formula  system  method  remark  result
free-standing (001) slab of antipolar orthorhombic (Pbca) HfO2 with 2 cation layers  bare slab, Miller indices for a 10.0 × 5.2 × 5.0 Å cell  HSE06 on r2SCAN+rVV10 geometries  not checked against measurements  bulk energy difference ΔE, parent phase minus monoclinic (P21/c) phase 57.8 meV per cation
free-standing ZrO2 slab (parent phase: polar orthorhombic Pca21, orientation: (111), cation layers: 8)  polar c axis, bare surfaces  PBEsol on r2SCAN+rVV10 geometries  not checked against measurements  bulk energy difference ΔE, parent phase minus monoclinic (P21/c) phase 52.3 meV per cation; ΔE_vac (P+ surface minus P− surface) -2.31 eV
isolated slab with 10 metal-atom layers built from bulk P42/nmc Hf0.5Zr0.5O2 in the (100) orientation  Miller indices referred to a 3.6 × 3.6 × 5.2 Å cell, alternating Hf and Zr planes, clean surface  PBEsol on r2SCAN+rVV10 geometries  not checked against measurements  bulk energy difference ΔE, parent phase minus monoclinic (P21/c) phase 106.7 meV per cation